First-principles data

| Formula | Space group | System | Theory | Remark | Result |
|---|---|---|---|---|---|
| GaN | - | Fe<sub>Ga</sub>–P<sub>N</sub> complex, global-minimum configuration found for each charge state | DFT-r2SCAN | not checked against measurements | (0/-) acceptor level above the valence band 2.28 eV; rate of change with pressure of E<sub>T</sub> − E<sub>V</sub> for the (0/-1) level 5 meV/GPa; pressure coefficient of E<sub>C</sub> − ε(0/-1) 31 meV/GPa |
| 4H-SiC | P63mc | N on C's site next to interstitial N, on the quasi-cubic site of C, net spin 1 μB at charge +1 and 0 μB at charge 0, in a metastable form at charge 0 | DFT-r2SCAN | it has rearranged away from the named sites; this method missed its lab check | (+/0) donor level above the valence band 1.18 eV; (+/0) donor level below the conduction band 1.43 eV |
| added rhodium atom in amorphous SiO<sub>2</sub> of low density | - | lowest-energy site per supercell, averaged over supercells | r2SCAN+rVV10 on r2SCAN geometries | not checked against measurements; the glass is a bond-switching model | (2+/+) double donor level above the valence band 0.43 eV; (+/0) donor level above the valence band 3.35 eV; (0/-) acceptor level above the valence band 4.66 eV |
| theta-Al<sub>2</sub>O<sub>3</sub> | - | Hf<sub>Al</sub>–N<sub>O</sub> complex, global-minimum configuration found for each charge state | DFT-r2SCAN | not checked against measurements | (-/2-) double acceptor level above the valence band 5.51 eV; rate of change with pressure of E<sub>T</sub> − E<sub>V</sub> for the (-1/-2) level 14 meV/GPa; pressure coefficient of E<sub>C</sub> − ε(-1/-2) 31 meV/GPa |